Computed values

## MgCd2SeTe2 (space group No. 8), +3% uniaxial strain along [010]
PBEsol results
remark: doubtful
direction-averaged optical dielectric constant: 7.369
n∞ (orientational average): 2.715